Computed values

| compound | space group | case | theory | remark | result | measured |
|---|---|---|---|---|---|---|
| U2Zr | P6/mmm, #191 | - | r2SCAN meta-GGA | without LO-TO splitting | highest zone-center phonon frequency 181 cm⁻¹ | - |
| RbTlSc2Se4 | P-6m2 | - | HSE06 hybrid DFT | - | volume 26.9 Å³ per atom | - |
| ZnSe | R3m, #160 | - | HSE06 hybrid DFT | - | calculated smallest direct gap 2.461 eV | ZnSe (F-43m): band gap = 2.69 eV (bulk, UV-Vis absorption) |
| Hf2TiCrN4 | Imma, #74 | Imma configuration, 62% heteroatomic pairs | MACE-MPA-0 (machine-learned potential) | - | transverse speed of sound in a polycrystal 3.202 km/s; elastic Debye temperature 486.0 K | - |
| CoCuNi4Al8 | P2/m | - | DFT (PBEsol) | - | density of states within about 0.4 eV of the Fermi level 0.332 states/eV per atom | - |
| Mg3Pb3Cu4In4 | Cm | Cm order with 88% unlike pairs | optPBE-vdW | doubtful: it includes the strain energy of another functional's geometry | energy relative to the C2/m order with 100% unlike pairs -1.111 meV/atom | - |
| MnAgCu2 | R-3m, #166 | external pressure of 5 GPa | PBEsol+DMFT | - | largest lasting moment of a d shell in the paramagnet 3.628 μB; largest instantaneous moment of a d shell 3.738 μB | - |
| Co3Ag4Cu5 | P3m1, #156 | - | r2SCAN meta-GGA | - | bulk modulus 141 GPa | - |
| Fe10SnGe | C2/m, #12 | - | DFT (PBEsol) | - | volume 11.7 Å³ per atom | - |
| NaTaF6 | Fm-3m, #225 | - | r2SCAN meta-GGA | - | volume 18.0 Å³ per atom | - |
| Pb2HgZnS4 | R3m | - | MACE-MPA-0 (machine-learned potential) | - | volume 29.0 Å³ per atom | - |
| Cu2B2S2TeSe | C2, #5 | - | HSE06 hybrid DFT | - | formation energy -0.24 eV per atom | - |
| YLuTa2O8 | I-4, #82 | - | HSE06 hybrid DFT | - | lattice constant a 5.173 Å; lattice constant c 10.89 Å; density 8.588 g/cm³; mean distance to the nearest neighbour 1.951 Å | - |
| TiAlB4 | P6/mmm, #191 | -3% (11-20) biaxial strain | CHGNet 0.3.0 (machine-learned potential) | - | volume 8.2 Å³ per atom | - |
| Ba2SrPbS4 | P2/m, #10 | - | DFT-LDA | doubtful | hole mass (harmonic mean over directions) 0.579 m_e | - |
| CaB2Se4 | I4/m, #87 | keeping the CaB2S4 lattice | MN15-L | - | mean electron effective mass 0.71 electron masses | - |